Formula  Space group  Functional  Bulk modulus B_0 [GPa]
Mg₂Cd₂ZnSe₅  Imm2  DFT-PBEsol  53
Mg2NiO4  Cmmm  MACE-MPA-0 (machine-learned potential)  108